ZrO$_{2}$ on Al$_{2}$O$_{3}$ (both amorphous), O atom (bonded to 3 Al at 1.72 to 1.88 Å; 1.8 Å from the defect's centre; 3.2 Å into the amorphous Al2O3 from the interface) at an O vacancy (charge +2; 2.0 Å into the amorphous Al2O3 from the interface) in a stack | HSE06 ΔSCF (remark: atoms' shifts narrowly missed their lab check; one small model of the interface; includes a wider rearrangement of the stack) | O 1s core-level shift relative to the same atom in the defect-free structure: 0.96 eV